DFT (PBE) predicts that L12 Co3Pd (remark: doubtful: it includes the strain energy of another functional's geometry) has a mixing enthalpy (reference states: Pd and Co, both in space group Fm-3m) of 66.49 meV per atom.

SevenNet-0 (machine-learned potential) gives CoPd (P4/mmm, tetragonal) a mixing enthalpy (reference states: Pd and Co, both in space group Fm-3m) of 76.16 meV per atom.